Q: What does DSH give for BeV2O6 [C2]?
A: The calculated largest energy gap near the Fermi level is 5.307 eV and the calculated HOMO-LUMO gap is 5.307 eV.

Task: estimate the LDA result for the V_Mg⁰ defect (6-fold site) in C14 Laves phase BaMg₂ (36 atoms/cell).
Answer: density of states within about 0.4 eV of the Fermi energy 0.887 states/eV per atom

Q: What does HSE06 give for the Na_Sn defect in rutile SnO₂ (25% Na substitution)?
A: The calculated HOMO-LUMO gap is 0.396 eV, the total magnetization of the cell is 2.999 Bohr magnetons and the highest spin moment of any atom is 0.718 Bohr magnetons.

Task: estimate the LDA result for the (112̄0) face of ZnSnSbBi [R3m] (6.8 Å thin film).
Answer: vacuum work function 4.86 eV

Q: What does r2SCAN+rVV10 give for N substituting for O (site 2 of 3) in Cs2LiMnO4 [Cmc21] (1 in 16)?
A: The calculated HOMO-LUMO gap is 0.589 eV.

Q: What does TASK give for the Cd_Fe defect in La₂FeAlO₆ [I4/m] (1/4 substitution) (remark: not the ground state)?
A: The total magnetization of the cell is 14 Bohr magnetons and the highest spin moment of any atom is 4.192 Bohr magnetons.

Task: estimate the PET-OMAD-S+D3(BJ) (machine-learned potential) result for GaAlSeS [P3m1].
Answer: ΔE_f -0.71 eV per atom

Task: estimate the r2SCAN result for a neutral F interstitial in SrCuNiF6 [C2] (27-atom cell).
Answer: total magnetization of the cell 10 Bohr magnetons and highest spin moment of any atom 1.884 Bohr magnetons

Q: What does r2SCAN give for In₄Ga₂PAs₅ [Pmm2]?
A: The unit-cell edge length a is 4.177 Å, the lattice constant b is 4.185 Å and the unit-cell parameter c is 17.87 Å.

Q: What does r2SCAN give for the (001) face of Pd₂Au₂Ag₃ [C2/m] (12.5 Å thin film)?
A: The vacuum work function is 4.34 eV.

Q: What does BEEF-vdW give for the V_In⁰ defect (site 1 of 3) in Ca₂CoIn₈ [P4/mmm] (33 atoms per supercell, pure elements as reference) (remark: doubtful: it includes the strain energy of another functional's geometry)?
A: The E_form is 0.57 eV.

Q: What does HSE06 give for the (11-20) surface of In2Ga2N3As [R3m] (7.1 Å film) (remark: doubtful: this k-mesh is coarse for a metal)?
A: The VBM depth below vacuum is 5.32 eV.